First-principles data

Within TASK, AlRhZrMg in F-43m is found to have a directional harmonic mean hole mass ⟨1/m_h*⟩⁻¹ of 0.784 m_0.